ωB97M-V/SMD//B3LYP-D4 with no outer waters predicts that the aqueous equilibrium [VOF(OH)2] + HF + H2O ⇌ [VOF2(OH)(H2O)2] (remark: not checked against measurements, and ωB97M-V/SMD's mean absolute error on binding constants is 8.1 log units) has a log10 of the equilibrium constant at 25 °C of 2.0 and a standard Gibbs energy of reaction at 25 °C of -11.4 kJ/mol. DLPNO-CCSD(T)/CBS//B3LYP-D4 plus ωB97M-V/SMD solvation with no outer waters predicts that the aqueous conversion of [Ti(OH)₄(H₂O)₂] and C₆H₅NO₂ into [Ti(C₆H₄NO₂)(OH)₃(H₂O)] with elimination of 2 H₂O (ligand, in any protonation state: picolinate) (remark: not checked against measurements, and ωB97M-V/SMD's mean absolute error on binding constants is 8.1 log units) has a log10 of the equilibrium constant at 25 °C of 11.8. ωB97M-V/SMD//B3LYP-D4 with 12 explicit outer waters gives the equilibrium in water between reactants [WO₃(OH)]⁻ + H₂O₂ and products [WO₂(O₂)(OH)]⁻ + H₂O (ligand, in any protonation state: peroxide) (remark: not checked against measurements, and ωB97M-V/SMD's mean absolute error on binding constants is 1.8 log units) a log10 of the equilibrium constant at 25 °C of 3.1 and a standard Gibbs energy of reaction at 25 °C of -17.5 kJ/mol. ωB97M-V/SMD//B3LYP-D4 with no outer waters predicts that the aqueous equilibrium [SiO2(OH)2]²⁻ + C2H5NO2 + H2O ⇌ [Si(C2H4NO2)(OH)5]²⁻ (ligand, in any protonation state: glycinate) (remark: not checked against measurements, and ωB97M-V/SMD's mean absolute error on binding constants is 8.1 log units) has a log10 of the equilibrium constant at 25 °C of -0.5 and a standard Gibbs energy of reaction at 25 °C of 2.9 kJ/mol. PBE0-D3(BJ)/SMD//B3LYP-D4 with no outer waters and a literature proton hydration energy predicts that the formation of [SnCl₃(OH)₃]²⁻ from [SnCl₂(OH)₄]²⁻, Cl⁻ and H⁺ in aqueous solution with release of H₂O (remark: not checked against measurements, and ωB97M-V/SMD's mean absolute error on binding constants is 8.1 log units) has a log10 of the equilibrium constant at 25 °C of 13.5. ωB97M-V/SMD//B3LYP-D4 with 12 explicit outer waters plus a DLPNO-CCSD(T) correction found without them gives the aqueous equilibrium [Hf(OH)4(H2O)2] + NO3⁻ + H⁺ ⇌ [Hf(NO3)(OH)3(H2O)3] (ligand, in any protonation state: nitrate) (remark: not checked against measurements, and ωB97M-V/SMD's mean absolute error on binding constants is 1.8 log units) a log10 of the equilibrium constant at 25 °C of 4.6. r2SCAN-D4/SMD//B3LYP-D4 with no outer waters gives the aqueous equilibrium [TaO(OH)4(H2O)]⁻ + C2H5NO2 ⇌ [TaO(C2H4NO2)(OH)3]⁻ + 2 H2O (ligand, in any protonation state: glycinate) (remark: not checked against measurements, and ωB97M-V/SMD's mean absolute error on binding constants is 8.1 log units) a log10 of the equilibrium constant at 25 °C of 5.3. ωB97M-V/SMD//B3LYP-D4 with no outer waters gives the formation of [ZrF(OH)(H₂O)₆]²⁺ from [Zr(OH)₂(H₂O)₆]²⁺ and HF in aqueous solution with release of H₂O (remark: not checked against measurements, and ωB97M-V/SMD's mean absolute error on binding constants is 8.1 log units) a log10 of the equilibrium constant at 25 °C of 10.2 and a standard Gibbs energy of reaction at 25 °C of -58.5 kJ/mol. PBE0-D3(BJ)/SMD//B3LYP-D4 with 12 explicit outer waters gives the equilibrium in water between reactants [SiO(OH)₃]⁻ + C₂H₅NO₂ and products [Si(C₂H₃NO₂)(OH)₃]⁻ + H₂O (ligand, in any protonation state: acetohydroxamate) (remark: not checked against measurements, and ωB97M-V/SMD's mean absolute error on binding constants is 1.8 log units) a log10 of the equilibrium constant at 25 °C of -1.8. PBE0-D3(BJ)/SMD//B3LYP-D4 with no outer waters and a literature proton hydration energy predicts that the aqueous-phase conversion of [ReO₃Cl(H₂O)₂] to [ReO₂Cl₂(OH)(H₂O)] with uptake of Cl⁻ and H⁺ and release of H₂O (remark: not checked against measurements, and ωB97M-V/SMD's mean absolute error on binding constants is 8.1 log units) has a log10 of the equilibrium constant at 25 °C of -2.7. r2SCAN-D4/SMD//B3LYP-D4 with 12 explicit outer waters predicts that the reaction [MoF₃(OH)(H₂O)₂] + HF ⇌ [MoF₄(H₂O)₂] + H₂O in aqueous solution (remark: not checked against measurements, and ωB97M-V/SMD's mean absolute error on binding constants is 1.8 log units) has a log10 of the equilibrium constant at 25 °C of 2.1. ωB97M-V/C-PCM//B3LYP-D4 with no outer waters gives the aqueous conversion of [Zr(OH)₄(H₂O)₂] and C₂H₅NO₂ into [Zr(C₂H₄NO₂)(OH)₃(H₂O)] with elimination of 2 H₂O (ligand, in any protonation state: acetohydroxamate) (remark: not checked against measurements, and ωB97M-V/SMD's mean absolute error on binding constants is 8.1 log units) a log10 of the equilibrium constant at 25 °C of 9.3. ωB97M-V/SMD//B3LYP-D4 with no outer waters and a literature proton hydration energy gives the aqueous equilibrium [PtCl5(OH)]²⁻ + Cl⁻ + H⁺ ⇌ [PtCl6]²⁻ + H2O (remark: not checked against measurements, and ωB97M-V/SMD's mean absolute error on binding constants is 8.1 log units) a log10 of the equilibrium constant at 25 °C of 11.2 and a standard Gibbs energy of reaction at 25 °C of -64.2 kJ/mol. ωB97M-V/SMD//B3LYP-D4 with no outer waters gives the formation of [SiO₂F(OH)]²⁻ from [SiO₂(OH)₂]²⁻ and HF in aqueous solution with release of H₂O (remark: not checked against measurements, and ωB97M-V/SMD's mean absolute error on binding constants is 8.1 log units) a log10 of the equilibrium constant at 25 °C of 10.4 and a standard Gibbs energy of reaction at 25 °C of -59.3 kJ/mol. PBE0-D3(BJ)/SMD//B3LYP-D4 with 12 explicit outer waters predicts that the equilibrium in water between reactants [MoO₂F₂(OH)(H₂O)]⁻ + HF and products [MoO₂F₃(H₂O)]⁻ + H₂O (remark: not checked against measurements, and ωB97M-V/SMD's mean absolute error on binding constants is 1.8 log units) has a log10 of the equilibrium constant at 25 °C of 4.5. DLPNO-CCSD(T)/CBS//B3LYP-D4 plus ωB97M-V/SMD solvation with no outer waters predicts that the reaction [MoO₂F₂(H₂O)₂] + HF ⇌ [MoOF₃(OH)(H₂O)] + H₂O in aqueous solution (remark: not checked against measurements, and ωB97M-V/SMD's mean absolute error on binding constants is 8.1 log units) has a log10 of the equilibrium constant at 25 °C of -8.5.